Calculated properties

Formula	System	Theory	Remark	Vertical ionization energy from occupied level 37 (counted from the HOMO, degenerate levels as one) [eV]	Vertical ionization energy from occupied level 38 (counted from the HOMO, degenerate levels as one) [eV]	Vertical ionization energy from occupied level 39 (counted from the HOMO, degenerate levels as one) [eV]	Vertical ionization energy from occupied level 40 (counted from the HOMO, degenerate levels as one) [eV]	Vertical ionization energy from occupied level 41 (counted from the HOMO, degenerate levels as one) [eV]	Vertical ionization energy from occupied level 42 (counted from the HOMO, degenerate levels as one) [eV]
gaseous CoF(iPr-amd)	name: (N,N'-diisopropylacetamidinato)fluorocobalt	G0W0@ωB97X-D3(BJ)//ωB97X-D3(BJ)	not checked against measurements	15.3	15.5	15.7	15.7	16.5	16.6